Simulation summary

Al3In3P4As2 (No. 8) by LAK (remark: doubtful: it includes the strain energy of another functional's geometry) -> energy of mixing from In3P2As and Al3P2As in the Cm structure 24.85 meV/atom